Simulation summary

| compound | symmetry | theory | remark | formation energy [eV/atom] |
|---|---|---|---|---|
| Sc$_4$SnSbTe$_2$ | P2/m | MACE-MPA-0 (machine-learned potential) | - | -0.98 |
| Hf$_4$InC$_2$Bi | P$\bar{6}$m2 | DFT (r2SCAN) | - | -0.78 |
| ordered Cd$_{0.5}$Zn$_{0.5}$Se$_{0.25}$Te$_{0.75}$ | Fmm2 | DFT (PBEsol) | - | -0.43 |
| CsLuTe2 | P63/mmc | MACE-MPA-0 (machine-learned potential) | - | -1.36 |
| Hf$_2$Co$_3$Ni$_4$ | C2/m | WC | doubtful: it includes the strain energy of another functional's geometry | -0.41 |
| Rb$_3$NbSe$_2$Te$_2$ | Fmm2 | PBEsol+D3(BJ) | - | -0.86 |
| Hf$_5$Ti$_2$N$_3$ | R$\bar{3}$m | N12 | - | -1.00 |
| Sb$_6$SeTe$_8$ | P3m1 | DFT-LDA | doubtful: it includes the strain energy of another functional's geometry | -0.12 |
| ordered Cs$_{0.5}$Rb$_{0.5}$CuS$_{0.5}$Se$_{0.5}$ | Amm2 | hybrid DFT (HSE06) | - | -0.87 |
| NaRuFeP2 | I-4m2 | PET-OMat-S (machine-learned potential) | - | -0.54 |
| Ir$_3$Ge | Pm$\bar{3}$m | rVV10 | - | 0.11 |
| LaAuTe2 | R-3m | hybrid DFT (HSE06) | doubtful: it includes the strain energy of another functional's geometry | -0.94 |